Simulation summary

r²SCAN predicts that Ta6BiSb in No. 200 has a bulk modulus B0 of 191 GPa.